crystal  space group  method  shortest distance from Sb to its first shell of neighbours [Å]  longest distance from Sb to its first shell of neighbours [Å]
In3Ga2P4Sb  Cm  HSE06  2.614  2.800
monoclinic AlGa3P2Sb2  C2  r2SCAN  2.631  2.650